Computed values

LAK on r2SCAN geometries predicts that a Ga atom (bonded to 4 O; 3.58 Å from the defect) at interstitial H (charge -1; as H on metal; nearest metals Zn at 1.6 Å, Zn at 1.7 Å, Ga at 2.7 Å, Zn at 3.0 Å and Ga at 3.5 Å) in amorphous Ga-Zn-O with Ga:Zn = 1:2 (remark: such values missed their lab check; a learned potential made the glass; usually not the lowest form at this charge; includes a lasting rearrangement of the glass) has a C_Q(⁷¹Ga) of -4.1 MHz. r2SCAN-D4//ωB97X-D3(BJ) gives the homogeneous gas-phase protolytic reaction between SiH<sub>2</sub>Cl<sub>2</sub> and HBr producing SiH<sub>2</sub>BrCl and HCl (remark: the same calculation in ωB97M-V missed its lab check on activation energies) an enthalpic barrier at 298 K from infinitely separated reactants along the singlet reaction path of 128.6 kJ/mol. r2SCAN predicts that substitutional Mg on the Zr site in amorphous Cu<sub>50</sub>Zr<sub>50</sub> (mean of the per-site values) (remark: this method missed its lab check; a learned potential made the glass; only 1 site gave a value; sites were chosen for an easy hop of the host's atom) has an activation energy of the vacancy hop relative to that of Zr itself (difference in barriers minus vacancy binding) of 0.16 eV. r2SCAN+rVV10//rev-vdW-DF2 predicts that the reaction 13/2 [Al(N(CH3)2)3]2(g) + 12 Ti(CH3)Cl3(g) → Ti3Al(s) + 12 Al(N(CH3)2)2(CH3)(g) + 9 TiCl4(g) + 15/2 HN(CH3)2(g) + 15/2 CH3NCH2(g) (remark: this method missed its lab check, putting depositions too far uphill) has a Gibbs free energy of reaction at 400 °C and 1 bar partial pressure of each gas of 4.18 eV. LAK on r2SCAN geometries gives a Zn atom (neighbours O at 1.85, 1.93, 1.95 and 2.00 Å; nearest metal Zn at 2.82 Å; 5.89 Å from the defect) at an O vacancy holding one H (charge 0; as H on metal; the missing O was bonded to 1 Ga and 3 Zn; nearest metals Zn at 1.5 Å, Ga at 2.0 Å, Zn at 2.5 Å, Ga at 3.1 Å and Zn at 3.1 Å) in In-Ga-Zn oxide (amorphous, 1:3:6 metal atomic ratio) (remark: not checked against measurements; a learned potential made the glass; the isotropic part lacks core polarization; this form is never the stable one in HSE06) an isotropic ⁶⁷Zn hyperfine coupling constant of 10.0 MHz, a smallest-magnitude principal value of the ⁶⁷Zn hyperfine tensor of 9.0 MHz, a ⁶⁷Zn HFC tensor principal value of intermediate magnitude of 9.3 MHz and a ⁶⁷Zn hyperfine tensor eigenvalue of greatest magnitude of 11.7 MHz. r2SCAN predicts that La:ZrO<sub>2</sub> in the antipolar Pbca phase, 6.25 cation% La, with compensating V_O on 1.56% of O sites (+3% biaxial strain relative to the polar phase's (111) plane, lowest-energy orientation for this phase, one Zr<sub>30</sub>La<sub>2</sub>O<sub>63</sub> SQS cell) (remark: not checked against measurements) has a shortest lattice parameter of the pseudocubic cell of 5.171 Å, a middle pseudocubic lattice parameter of 5.181 Å and a longest cell edge in the pseudocubic setting of 5.354 Å. r2SCAN gives H<sub>i</sub>–Cl<sub>S</sub> in zinc-blende ZnS [F-43m] (charge 0, C2v symmetry, local vibrational mode: the 3rd highest of 4, a bend or wag of H across its bonds to Zn and Zn) a KE(defect H)/KE(mode) of 0.96 and an angle between ⟨110⟩ and the displacement of the defect H atom of 0 degrees. r2SCAN+rVV10 gives the band of the Si-H stretch of SiH bonded to three Si (4 modes per cell) at the reacting site after the step BCl3(g) → BCl2* + Cl* (at two bonded surface atoms (bare Si and bare Si)) on otherwise H-passivated (110) surface of Si (lateral cell size 1.3 nm²) (remark: the product may have lower forms) a lowest harmonic frequency in the band of 2175 1/cm, a harmonic vibrational frequency of the band's highest mode of 2196 1/cm, a vibrational wavenumber (harmonic, probing field normal to the surface) of 2182 1/cm and a harmonic frequency for in-plane polarization of 2177 1/cm. HSE06 predicts that a Si vacancy near the interface of SiO2 on relaxed Si0.5Ge0.5(001) (3.3 Å into the Si0.5Ge0.5 from interface 2, at a site bonded to 2 Ge + 2 Si) (remark: one site in one model; a nearby site is lower; a lower state of another sort isn't counted; this method missed its lab check) has a (-1/-2) charge transition level above the VBM of Si<sub>0.5</sub>Ge<sub>0.5</sub> of 0.80 eV, an E<sub>C</sub> − E<sub>t</sub> (-1/-2, Si<sub>0.5</sub>Ge<sub>0.5</sub>) of 0.13 eV, a (-1/-2) charge transition level above the a-SiO<sub>2</sub> VBM of 5.06 eV and a conduction band minimum of amorphous SiO<sub>2</sub> minus the (-1/-2) charge transition level of 2.41 eV. LDA predicts that Mg-Ti codoped zincblende Al<sub>0.67</sub>Sc<sub>0.33</sub>N with 4.17% and 4.17% of the cations replaced, respectively (σ = 0, single SQS configuration, Al<sub>28</sub>Sc<sub>16</sub>Ti<sub>2</sub>Mg<sub>2</sub>N<sub>48</sub>) (remark: not checked against measurements) has an energy referenced to the wurtzite polymorph of 116.3 meV per formula unit. one-shot HSE06 on r2SCAN+rVV10 orbitals and geometries gives a 6-cation-layer (0001) free-standing slab of La<sub>2</sub>O<sub>3</sub> in the hexagonal P-3m1 phase (indexed on a 3.9 × 3.9 × 6.1 Å cell, 2×2 cell, bare, doped with 1 Hf for La and 1 N for O per 53 Å² cell, dopants in the second cation layer) (remark: not checked against measurements; the k-mesh can miss a band edge) an ionisation energy at the face closer to the dopants of 5.29 eV, a VBM depth below the far-side vacuum level of 5.15 eV, an EA (surface nearest the dopants) of 1.15 eV, an EA (far face) of 1.00 eV and a theoretical band gap E<sub>g</sub> (counting any surface states) of 4.1 eV. r2SCAN-D4/SMD//B3LYP-D4 with no outer waters gives the aqueous conversion of [Ta(C6H6NO6)(OH)2(H2O)] (pentagonal bipyramidal, singlet, ligand bound by 1 amine N and 3 carboxyl O) to [Ta(C6H6NO6)(OH)2(H2O)2] (dodecahedral, singlet, ligand bound by 1 amine N and 3 carboxyl O) (balanced by liquid water; ligand, in any protonation state: nitrilotriacetate) (remark: not checked against measurements) a ΔG⦵ at 25 °C of 19.9 kJ/mol.